a-HfO$_{2}$ with 6.7 F/nm², ligand transfer F* + SiHCl(CH3)2 → Cl* + SiHF(CH3)2, which hands Cl to a top Hf atom (originally bonded to 5 F and 1 O), surface area of 1.19 nm² per cell / rev-vdW-DF2//r2SCAN+rVV10 (remark: not checked against measurements; one patch of a glass that a learned potential made; the surface is metastable, as it has a lower form) / E(most strongly bound state found) − E(separated reactants) -1.08 eV / ΔE$_{r}$ from the lowest-energy bound state found to the separated products 0.98 eV
HfF$_{4}$ surface with (100) orientation, ligand transfer F* + Sn(CH3)4 → CH3* + SnF(CH3)3, which hands CH3 to a top Hf atom (originally bonded to 6 F), surface area of 1.52 nm² per cell / RPBE//r2SCAN+rVV10 (remark: not checked against measurements) / E(most strongly bound state found) − E(separated reactants) 0.64 eV / ΔE$_{r}$ from the lowest-energy bound state found to the separated products 0.59 eV
ScF$_{3}$(100) at its fivefold site, ligand transfer F* + BCl3 → Cl* + BFCl2, which hands Cl to a top Sc atom (originally bonded to 5 F), surface area of 1.62 nm² per cell / r2SCAN+rVV10 (remark: not checked against measurements) / E(most strongly bound state found) − E(separated reactants) -2.08 eV / ΔE$_{r}$ from the lowest-energy bound state found to the separated products 1.52 eV
fluorinated bixbyite In2O3(111), with 3.4 F per nm², ligand transfer F* + HBr → Br* + HF, which hands Br to a top In atom (originally bonded to 3 O and 3 F), 1.78 nm² cell / rev-vdW-DF2//r2SCAN+rVV10 (remark: not checked against measurements) / E(most strongly bound state found) − E(separated reactants) -1.70 eV / ΔE$_{r}$ from the lowest-energy bound state found to the separated products 0.92 eV
GaF3(01-12) at its fivefold site, ligand transfer F* + SiCl3(CH3) → Cl* + SiFCl2(CH3), which hands Cl to a top Ga atom (originally bonded to 5 F), 2.01 nm² cell / r2SCAN+rVV10 (remark: not checked against measurements) / E(most strongly bound state found) − E(separated reactants) -1.63 eV
fluorinated wurtzite ZnO (10-10) surface with an F coverage of 11.9 nm⁻², ligand transfer F* + SiHCl3 → Cl* + SiHFCl2, which hands Cl to a top Zn atom (originally bonded to 4 F and 1 O), surface area of 1.34 nm² per cell / ωB97M-V//r2SCAN+rVV10 (remark: not checked against measurements; the surface is metastable, as it has a lower form) / E(most strongly bound state found) − E(separated reactants) -1.62 eV
fivefold-coordinated site on the α-AlF$_{3}$ (01-12) surface, ligand transfer F* + NbCl5 → Cl* + NbFCl4, which hands Cl to a top Al atom (originally bonded to 5 F), surface area of 1.92 nm² per cell / ωB97M-V//r2SCAN+rVV10 (remark: not checked against measurements) / E(most strongly bound state found) − E(separated reactants) -2.14 eV
fluorinated β-Ga$_{2}$O$_{3}$(010) with 11.6×10¹⁴ F/cm², ligand transfer F* + AlCl(CH3)2 → Cl* + AlF(CH3)2, which hands Cl to a top Ga atom (originally bonded to 3 F and 2 O; already with 1 Cl in place of as many F), surface area of 1.37 nm² per cell / r2SCAN+rVV10 (remark: not checked against measurements; the surface is metastable, as it has a lower form) / E(most strongly bound state found) − E(separated reactants) -2.96 eV
InF$_{3}$ surface with (01-12) orientation, ligand transfer F* + Al(C2H5)3 → C2H5* + AlF(C2H5)2, which hands C2H5 to a top In atom (originally bonded to 6 F), surface area of 1.17 nm² per cell / rev-vdW-DF2//r2SCAN+rVV10 (remark: not checked against measurements) / E(most strongly bound state found) − E(separated reactants) -3.16 eV / ΔE$_{r}$ from the lowest-energy bound state found to the separated products 2.31 eV